{"formula": "amorphous SiO2 with 4.1 OH per nm²", "case": "reaction O-H* + HfI4 → O-HfI3* + HI at a full inhibitor layer of bis(dimethylamino)dimethylsilane (bound by SiMe2(NMe2)2 + H* → SiC4H12N* + C2H7N; 2.1 per nm²), less one molecule per cell,, 1.45 nm² cell, gas at 10 Pa", "xc": "transition-state theory on ωB97M-V//r²SCAN+rVV10", "remark": "not checked against measurements; an unconfirmed saddle; one patch of a glass that a learned potential made; the reference layer relaxed to a lower form; the separated products may be too high; the slab has a lower form; with estimated vibrations", "common logarithm of the net per-site reaction rate in s⁻¹ at 150 °C, competition from other reactions ignored": 3.8, "common logarithm of the net per-site reaction rate in s⁻¹ at 250 °C, competition from other reactions ignored": 3.5, "common logarithm of the net per-site reaction rate in s⁻¹ at 350 °C, competition from other reactions ignored": 2.8}
{"formula": "amorphous Al2O3 surface bearing 7.2 OH groups per nm²", "case": "reaction MoCl5 → MoCl4* + Cl* at a full inhibitor layer of butylsilane (bound by SiH3(nBu) + H* → SiC4H11* + H2; 2.7 per nm²), 1.11 nm² periodic slab, gas held at 10 Pa", "xc": "transition-state theory on optB88-vdW//r²SCAN+rVV10", "remark": "not checked against measurements; an unconfirmed saddle; one patch of a glass that a learned potential made; the product can fall back, so it assumes a further step that takes 1 s; the slab has a lower form; with estimated vibrations", "common logarithm of the net per-site reaction rate in s⁻¹ at 250 °C, competition from other reactions ignored": -7.4, "common logarithm of the net per-site reaction rate in s⁻¹ at 400 °C, competition from other reactions ignored": -8.9, "common logarithm of the net per-site reaction rate in s⁻¹ at 550 °C, competition from other reactions ignored": -9.7}
{"formula": "TiN(100) (clean surface)", "case": "reaction Ru(tmm)(CO)3 → Ru(tmm)(CO)2* + CO* (Ru(tmm)(CO)3 = tricarbonyl(trimethylenemethane)ruthenium) at a full inhibitor layer of aniline (bound by aniline → C6H6N* + ½ H2; 4.5 per nm²), less one molecule per cell,, 1.78 nm² periodic slab, gas held at 10 Pa", "xc": "transition-state theory on optB88-vdW//r²SCAN+rVV10", "remark": "not checked against measurements; from a constrained structure, not a true saddle; the product can fall back, so it assumes a further step that takes 1 s; with estimated vibrations", "common logarithm of the net per-site reaction rate in s⁻¹ at 150 °C, competition from other reactions ignored": -13.2, "common logarithm of the net per-site reaction rate in s⁻¹ at 250 °C, competition from other reactions ignored": -13.3, "common logarithm of the net per-site reaction rate in s⁻¹ at 350 °C, competition from other reactions ignored": -13.3}
{"formula": "amorphous HfO2 surface bearing 6.7 OH groups per nm²", "case": "reaction Hf(NEtMe)4 → HfC12H32N4(H)* (in which the surface's O-H bond parts, with what it took from the surface in brackets; Hf(NEtMe)4 = tetrakis(ethylmethylamido)hafnium) at a full inhibitor layer of aniline (bound by aniline + OH* → C6H6N* + H2O; 4.2 per nm²), less one molecule per cell,, 1.19 nm² periodic slab, gas held at 10 Pa", "xc": "transition-state theory on r²SCAN+rVV10", "remark": "not checked against measurements; crowded by its periodic images; one patch of a glass that a learned potential made; the product can fall back, so it assumes a further step that takes 1 s; with estimated vibrations", "common logarithm of the net per-site reaction rate in s⁻¹ at 150 °C, competition from other reactions ignored": -5.6, "common logarithm of the net per-site reaction rate in s⁻¹ at 250 °C, competition from other reactions ignored": -8.4, "common logarithm of the net per-site reaction rate in s⁻¹ at 350 °C, competition from other reactions ignored": -10.3}
{"formula": "bare Co(0001)", "case": "reaction MoO2Br2 → MoOBr2* + O*, 0.84 nm² cell, gas at 10 Pa", "xc": "transition-state theory on optB88-vdW//r²SCAN+rVV10", "remark": "r2SCAN+rVV10 missed its lab check on sticking probabilities; from a constrained structure, not a true saddle; the adsorbed molecule has a nearly broken bond; the product can fall back, so it assumes a further step that takes 1 s; with estimated vibrations", "common logarithm of the net per-site reaction rate in s⁻¹ at 150 °C, competition from other reactions ignored": -6.1, "common logarithm of the net per-site reaction rate in s⁻¹ at 250 °C, competition from other reactions ignored": -5.0, "common logarithm of the net per-site reaction rate in s⁻¹ at 350 °C, competition from other reactions ignored": -4.2, "common logarithm of the net per-site reaction rate in s⁻¹ at 450 °C, competition from other reactions ignored": -3.7}
{"formula": "a-Si3N4 with an areal density of 4.3 per nm² for NH2 and 4.3 per nm² for NH", "case": "reaction N-H* + HfCp(NMe2)3 → N-Hf(C5H5)(NMe2)2* + HNMe2 (HfCp(NMe2)3 = (cyclopentadienyl)tris(dimethylamido)hafnium) at a full inhibitor layer of butyltrihydroxysilane (bound by Si(nBu)(OH)3 + NH2* → SiC4H11O3* + NH3; 3.4 per nm²), less one molecule per cell,, 1.16 nm² periodic slab, gas held at 10 Pa", "xc": "transition-state theory on r²SCAN+rVV10", "remark": "not checked against measurements; an unconfirmed saddle; its edge-sharing tetrahedra may be unusually reactive; one patch of a glass that a learned potential made; the reference layer relaxed to a lower form; the slab has a lower form; with estimated vibrations", "common logarithm of the net per-site reaction rate in s⁻¹ at 150 °C, competition from other reactions ignored": -18.9, "common logarithm of the net per-site reaction rate in s⁻¹ at 250 °C, competition from other reactions ignored": -16.1, "common logarithm of the net per-site reaction rate in s⁻¹ at 350 °C, competition from other reactions ignored": -14.2}
{"formula": "bare Ru(0001)", "case": "reaction Hf(NEtMe)4 → Hf(NEtMe)3* + NEtMe* (Hf(NEtMe)4 = tetrakis(ethylmethylamido)hafnium) at a full inhibitor layer of butanethiol (bound by BuSH → C4H9S* + ½ H2; 5.7 per nm²), less one molecule per cell,, 1.57 nm² cell, gas at 10 Pa", "xc": "transition-state theory on r²SCAN+rVV10", "remark": "not checked against measurements; from a constrained structure, not a true saddle; the final products' energy is unknown; with estimated vibrations", "common logarithm of the net per-site reaction rate in s⁻¹ at 150 °C, competition from other reactions ignored": -60.8, "common logarithm of the net per-site reaction rate in s⁻¹ at 250 °C, competition from other reactions ignored": -50.5, "common logarithm of the net per-site reaction rate in s⁻¹ at 350 °C, competition from other reactions ignored": -43.5}
{"formula": "clean TiSi2(001) with the C54 structure", "case": "reaction AcOH → C2H3O2* + H* (by C-H scission; AcOH = acetic acid), 1.57 nm² periodic slab, gas held at 10 Pa", "xc": "transition-state theory on optB88-vdW//r²SCAN+rVV10", "remark": "r2SCAN+rVV10 missed its lab check on sticking probabilities; assumes that the H is carried off; includes a rearrangement of the surface; other bonds change too; the slab has a lower form; with estimated vibrations", "common logarithm of the net per-site reaction rate in s⁻¹ at 150 °C, competition from other reactions ignored": -5.1, "common logarithm of the net per-site reaction rate in s⁻¹ at 250 °C, competition from other reactions ignored": -1.6, "common logarithm of the net per-site reaction rate in s⁻¹ at 350 °C, competition from other reactions ignored": 0.7, "common logarithm of the net per-site reaction rate in s⁻¹ at 450 °C, competition from other reactions ignored": 1.3}
{"formula": "pristine Mo(110)", "case": "reaction Ru(EtCp)(NC4H4) → C11H12NRu* + H* (by C-H scission; Ru(EtCp)(NC4H4) = (ethylcyclopentadienyl)(pyrrolyl)ruthenium), 1.12 nm² periodic slab, gas held at 10 Pa", "xc": "transition-state theory on r²SCAN+rVV10", "remark": "this method missed its lab check on sticking probabilities; the adsorbed molecule has a nearly broken bond; with estimated vibrations", "common logarithm of the net per-site reaction rate in s⁻¹ at 150 °C, competition from other reactions ignored": 4.2, "common logarithm of the net per-site reaction rate in s⁻¹ at 250 °C, competition from other reactions ignored": 4.2, "common logarithm of the net per-site reaction rate in s⁻¹ at 350 °C, competition from other reactions ignored": 4.1, "common logarithm of the net per-site reaction rate in s⁻¹ at 450 °C, competition from other reactions ignored": 4.1}
{"formula": "hydroxylated monoclinic ZrO2(-111), with 4.5 bridging OH per nm²", "case": "reaction O-H* + MoO2Cl2 → O-MoO2Cl* + HCl at a full inhibitor layer of butanethiol (bound by BuSH + OH* → C4H9S* + H2O; 3.0 per nm²), 1.33 nm² cell, gas at 10 Pa", "xc": "transition-state theory on rev-vdW-DF2//r²SCAN+rVV10", "remark": "not checked against measurements; from a constrained structure, not a true saddle; the products lie above the transition state; the separated products may be too high; with estimated vibrations", "common logarithm of the net per-site reaction rate in s⁻¹ at 400 °C, competition from other reactions ignored": 3.3}
{"formula": "bare W(110)", "case": "reaction HfCp(OMe)3 → C8H13HfO3* + H* (by C-H scission; HfCp(OMe)3 = (cyclopentadienyl)trimethoxohafnium) at a full inhibitor layer of (dimethylamino)trimethylsilane (bound by SiMe3(NMe2) → SiC5H14N* + ½ H2; 2.0 per nm²), 1.48 nm² cell, gas at 10 Pa", "xc": "transition-state theory on rev-vdW-DF2//r²SCAN+rVV10", "remark": "not checked against measurements; assumes that the H is carried off; the inhibitors move aside, over an unknown barrier; with estimated vibrations", "common logarithm of the net per-site reaction rate in s⁻¹ at 150 °C, competition from other reactions ignored": -11.2, "common logarithm of the net per-site reaction rate in s⁻¹ at 250 °C, competition from other reactions ignored": -10.5, "common logarithm of the net per-site reaction rate in s⁻¹ at 350 °C, competition from other reactions ignored": -10.0}
{"formula": "pristine Cu(111)", "case": "reaction Hf(NMe2)4 → Hf(NMe2)3* + NMe2* (Hf(NMe2)4 = tetrakis(dimethylamido)hafnium) at a full inhibitor layer of iodoethane (bound by EtI → C2H5* + I*; 2.7 per nm²), less one molecule per cell,, 1.48 nm² periodic slab, gas held at 10 Pa", "xc": "transition-state theory on rev-vdW-DF2//r²SCAN+rVV10", "remark": "not checked against measurements; the inhibitors move aside, over an unknown barrier; the product can fall back, so it assumes a further step that takes 1 s; with estimated vibrations", "common logarithm of the net per-site reaction rate in s⁻¹ at 150 °C, competition from other reactions ignored": -24.1, "common logarithm of the net per-site reaction rate in s⁻¹ at 250 °C, competition from other reactions ignored": -23.1, "common logarithm of the net per-site reaction rate in s⁻¹ at 350 °C, competition from other reactions ignored": -22.3}